We ran r²SCAN on orthorhombic LaIr3Si2 [Imma] and found that its states at the Fermi level is 0.21 per eV per atom.
We ran r²SCAN on monoclinic Cu2InSe2S [Cc] and found that its field gradient Vzz (In) is 3.93 ×10²¹ V/m², its field gradient's asymmetry (In) is 0.97, its quadrupole coupling size (In) is 73.3 MHz, its highest NQR line (In) is 11.2 MHz, its field gradient Vzz (S) is 4.73 ×10²¹ V/m² and its field gradient's asymmetry (S) is 0.11.
We ran r²SCAN on monoclinic Pb2YSbO6 [C2/c] and found that its elastic constant (C11) is 181 GPa, its elastic constant (C12) is 59.3 GPa, its elastic constant (C13) is 106 GPa, its elastic constant (C22) is 165 GPa, its elastic constant (C23) is 97.1 GPa and its elastic constant (C33) is 225 GPa.
We ran r²SCAN+rVV10 on rhombohedral NaSbTeS [R3m] and found that its volume is 26.6 Å³ per atom.
We ran HSE on monoclinic SrYb(CN2)Br2 [Cm] and found that its theoretical least direct gap is 2.97 eV, its theoretical band gap with spin-orbit coupling is 2.30 eV and its theoretical least direct gap with spin-orbit coupling is 2.35 eV.
We ran r²SCAN+rVV10 on triclinic C7H9ClN4O4S [P-1] and found that its shear modulus is 6.0 GPa, its Young's modulus is 16.1 GPa, its Poisson ratio is 0.35, its density is 1.78 g/cm³, its hydrostatic bulk modulus is 16.1 GPa and its universal anisotropy index is 4.8.
We ran r²SCAN+U on tetragonal BiCuCr2O8 [I-4m2] and found that its energy of formation is -1.43 eV per atom.
We ran r²SCAN+rVV10 on tetragonal La5Sn2N2 [P4/mmm] and found that its interband ε2 (3 eV) is 13 and its interband ε2 (5 eV) is 7.1.
When monoclinic CaAu8Zn2 [C2/m] is calculated with r²SCAN, the plasma frequency is 5.28 eV, the rms Fermi velocity is 9.33 ×10⁵ m/s, the resistivity times mean free path is 17.5 ×10⁻¹⁶ Ω m², the lowest plasma frequency is 4.55 eV, the highest plasma frequency is 6.05 eV and the resistivity times mean free path along best axis is 14.2 ×10⁻¹⁶ Ω m².
We ran HSE on monoclinic Tl3Er2YSe6 [C2/m] (remark: 4f levels left out) and found that its theoretical band gap is 1.67 eV.
When hexagonal ordered Mg0.5Zn1.5Ni [P6/mmm] is calculated with r²SCAN, the absorption of a small sphere in water (400 to 700 nm) is 18 μm²/μm³ and the absorption of a small sphere in water (700 to 1350 nm) is 6.1 μm²/μm³.
When monoclinic HgTcF6 [C2/m] is calculated with r²SCAN+rVV10, the energy of formation is -2.13 eV per atom.
When orthorhombic Gd2Mo3O12 [Pba2] is calculated with r²SCAN, the electron density of states mass is 2.8 m_e, the effective density of conduction states at 300 K is 1.2e+20 per cm³, the distance to the next conduction band of its spin is 0.00 eV, the hole density of states mass is 24 m_e, the effective density of valence states at 300 K is 2.9e+21 per cm³ and the distance to the next valence band of its spin is 0.00 eV.
We ran r²SCAN on orthorhombic Nb14S5 [Pnma] and found that its resistivity times mean free path along worst axis is 50.4 ×10⁻¹⁶ Ω m².
We ran r²SCAN on tetragonal Rh2Ir9Pt [P4/mmm] and found that its states at Fermi level with spin-orbit coupling is 1.06 per eV per atom and its cohesive energy with spin-orbit coupling is 6.08 eV/atom.
When orthorhombic BaEuSn [Pnma] is calculated with r²SCAN, the nearest neighbours (Eu–Sn) is 3.34 Å and the nearest neighbours (Ba–Sn) is 3.62 Å.